| compound | symmetry | case | theory | result |
|---|---|---|---|---|
| (11-20) Li2NbVSe4 surface | P-6m2 | 3.4 Å thick | r²SCAN | WF 4.81 eV |
| Ba2LiAg3In4 | P-4m2 | - | SCAN | density of states N(E) averaged over approximately E_F ± 0.4 eV 0.620 states/eV per atom |
| (0001) YLuO3 surface | R-3 | 9.9 Å thick | MACE-MPA-0 (machine-learned potential) | surface energy γ 1.42 J m-2 |
| (100) In2AlPAs2 surface | I-4m2 | 4.2 Å thick | DFT-LDA | EA 3.70 eV |